DFT results

SrCdO2 (space group R-3m) / PET-OMat-S (machine-learned potential) / lowest optical phonon at the zone centre (negative if imaginary): 90.45 cm⁻¹ / mean lattice thermal conductivity at 300 K: 4.374 W/(m K) / lattice thermal conductivity across the c axis at 300 K: 4.661 W/(m K) / lattice thermal conductivity along the c axis at 300 K: 3.800 W/(m K) / mean lattice thermal conductivity at 300 K with a single isotope of each element: 4.404 W/(m K)